DFT results

We ran HSE06 + transition-state theory with r2SCAN prefactors on amorphous indium tin oxide (In:Sn = 9:1 in atomic ratio) with interstitial hydrogen (S1 (153-atom structural model)) (remark: a learned potential made the glass; the activation energy is too high, to judge by measurements on In-Ga-Zn oxides) and found that its activation energy of the defect's diffusivity (charge +1, 100 to 400 °C) is 1.29 eV and its log10 of the diffusivity's Arrhenius prefactor in cm²/s (charge +1, 100 to 400 °C) is -0.9. We ran r2SCAN + transition-state theory on H interstitial in amorphous In-Hf-Zn-O (In:Hf:Zn = 3:1:2) (S5 (145-atom structural model)) (remark: a learned potential made the glass; the activation energy is too high, to judge by measurements on In-Ga-Zn oxides) and found that its activation energy of the defect's diffusivity (charge +1, 100 to 400 °C) is 1.30 eV and its log10 of the diffusivity's Arrhenius prefactor in cm²/s (charge +1, 100 to 400 °C) is -1.6. We ran HISS + transition-state theory with r2SCAN prefactors on interstitial H in amorphous In-Sn oxide (In:Sn = 5:1) (155-atom sample no. 3) (remark: a learned potential made the glass; the activation energy is too high, to judge by measurements on In-Ga-Zn oxides) and found that its activation energy of the defect's diffusivity (charge +1, 100 to 400 °C) is 1.48 eV and its log10 of the diffusivity's Arrhenius prefactor in cm²/s (charge +1, 100 to 400 °C) is -0.4. When oxygen vacancy in amorphous In–Ga–Zn–O (In:Ga:Zn = 3:2:1) (S6 (174-atom structural model)) is calculated with DD-PBE0 + transition-state theory with r2SCAN prefactors (remark: a learned potential made the glass; not checked against measurements; corrected for the glass's own relaxation), the activation energy of the defect's diffusivity (charge +2, 100 to 400 °C) is 1.82 eV and the log10 of the diffusivity's Arrhenius prefactor in cm²/s (charge +2, 100 to 400 °C) is 1.2. We ran HISS + transition-state theory with r2SCAN prefactors on interstitial H in amorphous In2O3 (in cells of 150 atoms) (150-atom sample no. 5) (remark: a learned potential made the glass; the activation energy is too high, to judge by measurements on In-Ga-Zn oxides) and found that its activation energy of the defect's diffusivity (charge +1, 100 to 400 °C) is 1.21 eV and its log10 of the diffusivity's Arrhenius prefactor in cm²/s (charge +1, 100 to 400 °C) is -0.5. When H interstitial in amorphous In-Ga-Sn-O (In:Ga:Sn = 4:1:1) (S3 (155-atom structural model)) is calculated with r2SCAN + transition-state theory (remark: a learned potential made the glass; the activation energy is too high, to judge by measurements on In-Ga-Zn oxides; the highest saddle's energy is only estimated), the activation energy of the defect's diffusivity (charge +1, 100 to 400 °C) is 1.24 eV and the log10 of the diffusivity's Arrhenius prefactor in cm²/s (charge +1, 100 to 400 °C) is -2.0. We ran r2SCAN + transition-state theory on H interstitial in amorphous In-Ga-Mg-O (In:Ga:Mg = 1:1:1) (sample mean) (remark: a learned potential made the glass; the activation energy is too high, to judge by measurements on In-Ga-Zn oxides) and found that its activation energy of the defect's diffusivity (charge +1, 100 to 400 °C) is 1.34 eV.